DFT results

When the Fe-Zn-Al compound Fe₂ZnAl (P4/mmm, tetragonal) is calculated with DFT-PBEsol, the cell parameter a is 3.624 Å and the c is 3.684 Å.
We ran DFT-r2SCAN on C_Se in copper zinc tin selenide (I4̄2m, tetragonal) (substitution level 1/16) and found that its cell parameter a is 5.591 Å, its c is 11.43 Å, its doped-site bond distance d_avg, averaged over the 4 nearest neighbours is 1.980 Å and its change in cell volume per atom is -3.370 %.
When Tl₂HSBr (P2₁/m, monoclinic) is calculated with HSEsol, the calculated energy gap is 2.33 eV.
When neutral Y_Al in yttrium scandium aluminum carbide (YSc₂AlC) (P4/mmm, tetragonal) (30-atom simulation cell) is calculated with DFT-HSE06, the D(E) averaged from about 0.4 eV below to about 0.4 eV above E_F is 0.401 states/eV per atom.